hydroxylated α-Al2O3(0001) (15.3 bridging OH/nm²), surface O atom (bonded to H and 2 Al, and to W of the adsorbate; donating 2 H bonds to O; level with the adsorbate-free surface's top heavy atom; one of 2 alike) beside the adsorbed product of the step O-H* + W(NtBu)2(NMe2)2 → O-W(NtBu)2(NMe2)* + HNMe2, at a coverage of 0.73/nm²; r²SCAN+rVV10 (remark: the product may have lower forms); d_O-H: 0.98 Å; shortest O–Al bond length: 1.84 Å; maximum O–Al bond length: 2.00 Å; substrate–adsorbate bond distance d(O–W): 2.38 Å; minimum d(H···A) for hydrogen bonds donated to O: 2.03 Å
hydroxylated bixbyite In2O3(111), with 3.4 bridging OH per nm², surface O atom (bonded to H and In, and to In of the adsorbate; 0.7 Å above the adsorbate-free surface's top heavy atom) beside the adsorbed product of the step O-H* + InMe3 → O-InMe2* + CH4, coverage 0.56 per nm²; r²SCAN+rVV10 (remark: the product may have lower forms); d_O-H: 0.96 Å; d_O-In: 2.18 Å; substrate–adsorbate bond distance d(O–In): 2.20 Å
hydroxylated m-HfO2(-111) with 2.3 terminal OH, 2.3 bridging OH and 2.3 H2O per nm², surface O atom (bonded to H and 3 Hf; donating an H bond to O; 1.5 Å below the adsorbate-free surface's top heavy atom) beside reacted acetylacetone (enol) (split into C5H7O2 (on Hf) and H (on O)), at a coverage of 0.76/nm²; r²SCAN+rVV10 (remark: other products may be lower); d_O-H: 0.99 Å; shortest O–Hf bond length: 2.24 Å; maximum O–Hf bond length: 2.37 Å; H···A contact length of the donated hydrogen bond (A = O): 1.83 Å
OH- and H-passivated Ge(100)-2×1 (one of each per dimer, OH lining one side of the row and H the other), surface O atom (bonded to H and Ge, and to Zn of the adsorbate; donating an H bond to O; level with the adsorbate-free surface's top heavy atom) beside reacted ZnEt2 (split into C2H6OZn (with OH from the slab, on O) and C2H5 (on Ge)), at a coverage of 0.78/nm²; r²SCAN+rVV10 (remark: other products may be lower); d_O-H: 0.97 Å; d_O-Ge: 1.85 Å; substrate–adsorbate bond distance d(O–Zn): 2.14 Å; H···A contact length of the donated hydrogen bond (A = O): 2.14 Å
OH-terminated α-cristobalite SiO2(101) bearing 4.9 single Si–OH groups per square nanometer, surface O atom (bonded to H and Si, and to Mo of the adsorbate; donating an H bond to O; 0.3 Å below the adsorbate-free surface's top heavy atom) beside intact adsorbed MoCl5, at a coverage of 0.61/nm²; r²SCAN+rVV10; d_O-H: 0.98 Å; d_O-Si: 1.68 Å; substrate–adsorbate bond distance d(O–Mo): 2.28 Å; H···A contact length of the donated hydrogen bond (A = O): 2.13 Å